When a Nb-for-Si substitution (Nb(Si)) in Si2ON2 in #36 (using elemental reference phases for the atomic chemical potentials) is calculated with r2SCAN with HSE06 band edges (remark: not checked against measurements), the energy of defect formation with the Fermi level at the gap centre is 2.92 eV and the q minimizing the formation energy E_f(q) at EF = Eg/2 above the VBM is 1 e.

When the dissociation step *CH3C(CH3)CH3 → *CH3CCH3 + *CH3 on the (100) facet of TiN terminated by both N and Ti is calculated with harmonic transition-state theory on r2SCAN+rVV10//rev-vdW-DF2 (remark: the same calculation in rev-vdW-DF2 missed its lab check on barriers), the log10 of the rate constant of the forward reaction in s⁻¹ at 200 °C is -8.6, the log10 of the rate constant of the forward reaction in s⁻¹ at 300 °C is -4.7, the log10 of the rate constant of the forward reaction in s⁻¹ at 400 °C is -2.0 and the log₁₀(k_−1/s⁻¹), reverse step, per site with θ = 1 for each reacting adsorbate, T = 300 °C is 5.3.

We ran LDA on r2SCAN+rVV10 geometries on a slab model of the orthorhombic Pca21 ZrO2 (101) surface (free-standing, 8 cation layers) (polar c axis, 37 Å² surface cell with 3 H2O adsorbed per face and 1 H⁺ moved from the P+ face to the P− face) (remark: not checked against measurements) and found that its E_surf (mean of both faces, relative to the crystal and free H2O at 0 K) is -0.44 J m⁻², its energy with respect to the bulk monoclinic (P21/c) phase and isolated H2O at 0 K is -86.9 meV per cation, its relative energy of the parent bulk polymorph, referenced to bulk monoclinic P21/c is 40.1 meV per cation and its change in total energy per cell when the adsorbate-free film takes up H2O (negative if stabilizing) is -11.395 eV.

When gaseous CFCl2⁻ (singlet, anion of: dichlorofluoromethyl radical) is calculated with ωB97X-D3(BJ), the C–F distance is 1.380 Å, the C(center)–Cl(ligand) distance is 1.931 Å, the angle subtended at C by two Cl atoms is 102 ° and the Cl–C–F angle is 101 °.

We ran r²SCAN on an extra Cu atom in organosilicate glass (SiCOH) with one methyl group to three Si (charge +1, mean over cells) (remark: the glass is a bond-switching model) and found that its Bader charge of Cu at the start of migration is 0.72 e, its net spin moment at the start of migration is 0 μ_B, its nearest-neighbor distance of Cu in the initial state of migration is 1.89 Å and its strain energy of the amorphous host at the initial state of the hop is 0.59 eV.

When missing O atom near the interface of amorphous HfO2 with amorphous InGa3Zn2O8 (distance to interface 2 = 1.7 Å, in a-InGa3Zn2O8, nearest neighbors 2 × Ga, 1 × In, 1 × Zn) is calculated with HSE (remark: one site in one model; a metastable level; the glass itself may hold the carrier; includes a wider rearrangement of the stack; not converged with the cell's size; this method missed its lab check), the (+1/0) charge transition level above the VBM of amorphous InGa3Zn2O8 is 2.27 eV, the EC − Et (+1/0, a-InGa3Zn2O8) is 0.59 eV, the (+1/0) charge transition level above the VBM of amorphous HfO2 is 2.16 eV and the EC − Et (+1/0, a-HfO2) is 3.40 eV.

When a freestanding 0.72 nm (100) film of NiAl in #221 (5 atomic layers, Al-terminated on both sides, ordered O adlayer of 6.1 atoms/nm² on the top surface) is calculated with r²SCAN (remark: this method missed its lab check on elements' work functions), the electron work function W, mean of the top and bottom sides is 4.70 eV.

We ran harmonic transition-state theory on r2SCAN+rVV10//rev-vdW-DF2 on Al(CH3)3Cl(a) + RuCl3(a) → Al(CH3)2Cl(a) + Ru(CH3)Cl3(a) on a Ru(0001) surface (remark: the same calculation in rev-vdW-DF2 missed its lab check on barriers; a bond is so stretched that an adsorbate may be little more than its pieces; the barrier may be far too high, as the path may not begin at the reactant's lowest pose; the path may not begin at the reactant's pose; only an estimate, as no saddle converged) and found that its log10 of the forward reaction rate per site in s⁻¹ at unit coverages and 200 °C is -2.9, its log10 of the forward reaction rate per site in s⁻¹ at unit coverages and 300 °C is 0.1 and its log10 of the forward reaction rate per site in s⁻¹ at unit coverages and 400 °C is 2.2.

When the gas-phase reaction Ti(N(CH3)2)4 + C6H5OH → Ti(OC6H5)(N(CH3)2)3 + HN(CH3)2 (second reactant: a molecular model of a phenolic hydroxyl; surface modeled: an oxidised carbon mask, or a resist) is calculated with transition-state theory with Eckart tunneling on PBE0-D3(BJ)//ωB97X-D3(BJ) (remark: not checked against measurements; overstated, as the saddle lies below the reactants), the log10 k at 100 °C (high-pressure limit, k in cm³ molecule⁻¹ s⁻¹) is -13.3, the log10 k at 200 °C (high-pressure limit, k in cm³ molecule⁻¹ s⁻¹) is -14.0, the log10 k at 300 °C (high-pressure limit, k in cm³ molecule⁻¹ s⁻¹) is -14.3 and the log10 k at 400 °C (high-pressure limit, k in cm³ molecule⁻¹ s⁻¹) is -14.6.

We ran ωB97M-V//PBE0-D3(BJ) on the gas-phase reaction Zr(N(CH3)2)3Cp → Zr(N(CH3)2)2Cp + N(CH3)2 (remark: not checked against measurements) and found that its reaction enthalpy at 298 K is 345.2 kJ mol⁻¹.

When the vacancy–F complex (V(O)–F(O)) in HfSiO4 in #141 (lowest-energy structure taken separately for each charge) is calculated with HSE (remark: not checked against measurements), the ΔE^f (q = -1, EF = Ev, hydrostatic, ΔV/V0 = -1.5%) is -12 meV, the ΔE^f (q = -1, EF = Ev, hydrostatic, ΔV/V0 = +1.5%) is -15 meV, the change in defect formation energy at -2% biaxial strain in the (001) plane for charge state -1, with the Fermi level at the VBM is 17 meV, the change in defect formation energy at +2% biaxial strain in the (001) plane for charge state -1, with the Fermi level at the VBM is -159 meV, the E_form(ε = -1%) − E_form(ε = 0), uniaxial σ ∥ [100], q = -1, EF = EV, lowest-energy orientation is -7 meV and the E_form(ε = +1%) − E_form(ε = 0), uniaxial σ ∥ [100], q = -1, EF = EV, lowest-energy orientation is -53 meV.

When the H–B complex (H(i)–B(Si)) in beta-Si3N4 (net spin moment: 1 μB for charge -1, 0 μB for charge -2, metastable defect configuration for charge -2) is calculated with DD-r2SCAN + one-dimensional multiphonon theory with HSE06 coupling (remark: one charge is never the lowest (negative U); it has rearranged away from the named sites; the pair isn't bound at some charges; one vibration describes it poorly; from an extrapolated curve; other routes probably dominate; depends on where the coupling is taken; such values missed their lab check badly, and real capture can be far faster), the hole capture cross section by direct multiphonon emission at 300 K for the defect in charge state -2 is 1.2e-17 cm².

When the band of the symmetric C-H stretch of CH3 bonded to N (4 modes per cell) at the reacting site after the step O-H* + HfCp(NMe2)3 → O-Hf(C5H5)(NMe2)2* + HNMe2 on α-cristobalite SiO2(101) surface with 4.9 single silanol groups per nm² (lateral cell size 1.6 nm²) is calculated with rev-vdW-DF2 (remark: the product may have lower forms), the d_avg of the bonds involved in the stretching mode is 1.109 Å.

When the gas-phase reaction [InMe2(NEt2)]2 → 2 InMe2(NEt2) is calculated with ωB97M-V//PBE0-D3(BJ) (remark: not checked against measurements), the ΔH_diss(298 K) is 214.1 kJ mol⁻¹, the G(products) − G(reactants) at 298 K and 1 bar is 144 kJ mol⁻¹, the G(products) − G(reactants) at 500 K and 1 bar is 101 kJ mol⁻¹ and the G(products) − G(reactants) at 700 K and 1 bar is 60 kJ mol⁻¹.

When Tl2PdSe2 in #55 (relaxed using the r2SCAN functional, c the shortest axis and b the longest) is calculated with GGA-PBEsol (remark: without dispersion, so weakly bound layers or chains may lie too far apart; it has a gap, or nearly one, in some functional, so may be no metal), the G/A (ballistic) across (001) is 0.0568 ×10¹⁵ S/m², the G/A (ballistic) across (100) is 0.0459 ×10¹⁵ S/m², the G/A (ballistic) across (010) is 0.0646 ×10¹⁵ S/m², the G/A (ballistic) across (110) is 0.0528 ×10¹⁵ S/m², the G/A (ballistic) across (101) is 0.0552 ×10¹⁵ S/m² and the G/A (ballistic) across (011) is 0.0586 ×10¹⁵ S/m².

When a T-phase (P42/nmc) Hf0.5Zr0.5O2 (112) film with 8 layers of metal ions and vacuum on both sides (indices defined for lattice constants 3.6, 3.6, 5.2 Å, hafnium and zirconium occupying alternate planes, double-sided adsorption with 5 H2O per side in a 37 Å² cell) is calculated with r2SCAN+rVV10 (remark: not checked against measurements; the film left that phase as it relaxed, and what it became depends on the search), the mean Bader charge of the cations in cation layer 1, counted inward from the surface and averaged over the two faces is 2.70 e, the mean Bader charge of the cations in cation layer 2, counted inward from the surface and averaged over the two faces is 2.67 e, the mean Bader charge of the cations in cation layer 3, counted inward from the surface and averaged over the two faces is 2.67 e and the mean Bader charge of the cations in cation layer 4, counted inward from the surface and averaged over the two faces is 2.67 e.

When P21/c ZrO2 with 6.25% of the cations replaced by Yb, charge-balanced by O vacancies at 1.56% site concentration (unstressed, disorder represented by a single Zr30Yb2O63 quasirandom cell) is calculated with GGA-PBEsol (remark: not checked against measurements), the mean electronic dielectric constant is 5.21.

When HfSi in #62 (Si-rich by 0.2 at.%) is calculated with RPBE + transition-state theory with r2SCAN vibrations (remark: the same calculation in r2SCAN missed its lab check on diffusion in compounds; a lower path may exist), the Ea of the net-transport (non-tracer) diffusivity of Hf along b at 300 °C is 3.06 eV, the log₁₀(Db / cm² s⁻¹) for net Hf transport at 100 °C (non-tracer) is -46.7, the log₁₀(Db / cm² s⁻¹) for net Hf transport at 300 °C (non-tracer) is -32.3 and the log₁₀(Db / cm² s⁻¹) for net Hf transport at 400 °C (non-tracer) is -28.3.

When an isolated system of one neutral beryllium atom and one neutral xenon atom (lowest-energy electronic solution found, vs. two non-interacting atoms) is calculated with scalar-relativistic ωB97M-V (remark: not checked against measurements), the E_int at R = 1.5 Å is 10.95 eV, the E_int at R = 1.6 Å is 7.951 eV, the E_int at R = 1.8 Å is 4.429 eV, the E_int at R = 2 Å is 2.657 eV, the E_int at R = 2.2 Å is 1.668 eV and the E_int at R = 2.4 Å is 1.058 eV.

We ran ωB97M(2)//PBE0-D3(BJ) on the gas-phase reaction SiH3(OEt) → SiH3(OH) + C2H4 (remark: not checked against measurements) and found that its one-step enthalpic barrier at 298 K is 264.3 kJ mol⁻¹.

When the removal of one chlorine atom from an isolated ReOCl molecule to leave ReO is calculated with B2GP-PLYP-D3(BJ)//ωB97X-D3(BJ) (remark: not checked against measurements; a ground state's spin is unsure; lacks the spin-orbit correction), the D_0 is 4.71 eV.

When a C-for-Al substitution (C(Al)) in AlN (charge -1, atom: Al with 4 N at 1.88 to 1.96 Å and 1 C at 2.21 Å, 2.2 Å from the defect) is calculated with PBEsol ΔSCF on r2SCAN geometries (remark: such values missed their lab check, which had only other elements), the Al 2p core-electron binding energy shift (ΔCEBE) relative to the pristine lattice is -0.66 eV.

We ran r2SCAN + T-matrix and Boltzmann transport on a Nb-for-In substitution (Nb(In)) in bixbyite In2O3 (C2 site of the In sublattice, net charge +2, 1x10^20 defects per cm^3, ignoring scattering by free electrons and holes) (remark: this method missed its lab check on dopants that give free carriers; the defect's scattering is probably a little low) and found that its LTC at 300 K with the defect modelled solely by changes in interatomic force constants is 12.3 W m-1 K-1.

We ran RPBE ΔSCF on r2SCAN+rVV10 geometries on a surface O atom (bonded to 3 Mo, and to In of the adsorbate; level with the adsorbate-free surface's top heavy atom) beside intact adsorbed InMe3 on Mo(110)-(2×1) with 0.5 ML of O in threefold hollow sites (adsorbed at an areal density of 0.89/nm²) (remark: its lab check passed, but had no case like this; at best metastable, as a reacted form is lower) and found that its O 1s core-level binding energy relative to EF (calibrated against one experimental peak) is 530.41 eV.

We ran ωB97M-V/C-PCM//B3LYP-D4 on the aqueous cleavage of the Si-O bond of SiF3-OSi(OH)2F (a cluster model of SiO2) by HF2⁻ (3 further explicit waters, etchant at 1 mol/L, associative path) (remark: this method missed its lab check) and found that its free energy of activation ΔG_act (25 °C, max. rise from reactants or any prior minimum) is 24.8 kJ mol⁻¹ and its log10 of the pseudo-first-order Eyring rate constant per bond in s⁻¹ at 25 °C and 1 mol/L etchant is 8.4.

When C-substituted ZrO2 (monoclinic, P21/c) with a C cation fraction of 6.25% (unstressed, disorder represented by a single Zr30C2O64 quasirandom cell) is calculated with GGA-PBEsol, the mean static dielectric constant at fixed strain is 19.3, the smallest principal static relative permittivity, strain-clamped is 16.9, the median principal value of the static relative permittivity tensor, constant strain is 20.2 and the largest principal low-frequency dielectric constant, clamped (fixed strain) is 20.9.

When titanium replacing aluminum at the intrinsic stacking fault on the (111) plane in AlSb in #216 (charge state +1, relative to its bulk site on the lower-energy side of the polar fault) is calculated with PBEsol on rescaled r2SCAN geometries (VASP) (remark: not checked against measurements; uncertain by about 0.005 eV from the potential step across the fault), the site energy at 0.5 Å from the fault center toward the cation face (hexagonal stacking) is -0.054 eV and the site energy at 3.1 Å from the fault center toward the anion face (hexagonal stacking) is -0.047 eV.

When a Mg atom (bonded to 4 N) of gaseous bis(N,N'-diisopropylacetamidinato)magnesium (Mg(iPr-amd)2) (isolated molecule) is calculated with RPBE ΔSCF on r2SCAN+rVV10 geometries (remark: its lab check passed, but lacked some of these elements), the core-level Mg 2p3/2 binding-energy shift (relative to Mg bonded to 10 C in gaseous MgCp2) is -1.75 eV.

When the Se⁺ + NH2⁻ ion-pair channel in electron collisions with gas-phase Se(NH2) is calculated with CCSD(T)//ωB97X-D3(BJ) (remark: not checked against measurements), the thermodynamic threshold energy at 0 K is 11.52 eV.

When the reaction Si(CH3)(N(C(CH3)(NCH(CH3)2))(CH(CH3)2))* → iPr-amd* + SiCH3* on Co(0001) (iPr-amd: N,N'-diisopropylacetamidinate) is calculated with harmonic transition-state theory on optB88-vdW//rev-vdW-DF2 (remark: the same calculation in rev-vdW-DF2 missed its lab check on barriers), the log10 of the rate constant of the forward reaction in s⁻¹ at 200 °C is 9.5, the log10 of the rate constant of the forward reaction in s⁻¹ at 300 °C is 10.0, the log10 of the rate constant of the forward reaction in s⁻¹ at 400 °C is 10.4 and the log₁₀(k_−1/s⁻¹), reverse step, per site with θ = 1 for each reacting adsorbate, T = 300 °C is 7.5.

We ran r2SCAN on r2SCAN+rVV10 geometries on an N atom (bonded to N and 2 C, and to Cu of the surface) of intact adsorbed Me2NNH2 on clean Cu(111) surface (adsorbed at an areal density of 1.14/nm²) and found that its ground-state Bader charge of N is -0.78 e.

We ran HSE on C in an interstitial position (C(i)) in InAs (remark: a lower state may be missing; a further charge may be stable; this method missed its lab check) and found that its maximum stable charge state, q_max is 1 e and its lowest stable net charge is 0.00 e.